Computed values

## NbO(SeO3)F (#1)
r²SCAN+rVV10 results
mean atomic volume: 14.3 Å³ per atom

## Re4Os5B (#10)
r2SCAN results
formation energy from the elements: -0.13 eV atom⁻¹